DFT results

| Crystal | Case | Theory | Remark | Result |
|---|---|---|---|---|
| H2O2 adsorbed on fluorinated monoclinic ZrO2(-111), with 18.0 F per nm² | coverage 0.75 per nm², intact | r²SCAN+rVV10 | the surface is metastable, as it has a lower form; a bond of the surface opens | shortest O(adsorbate)-Zr(surface) bond length 2.36 Å; shortest H-bond distance r(H···F), adsorbate O-H donor 1.60 Å; maximum adsorption-induced O–H bond length change 0.026 Å; largest adsorption-induced change in O-O bond length -0.002 Å |
| O adatom on clean ZrN(100) | adsorbate surface density 0.73 × 10¹⁸ m⁻² | RPBE | the program warned about an electronic state; a bond of the surface opens | shortest O(adsorbate)-Zr(surface) bond length 1.80 Å |